Calculated properties

Within r2SCAN, CdHgZn₈S₂Te₈ (space group Cm) is found to have a mean separation ⟨d⟩ between mercury and its 4 closest neighbors of 2.779 Å and a mean separation ⟨d⟩ between cadmium and its 4 closest neighbors of 2.768 Å.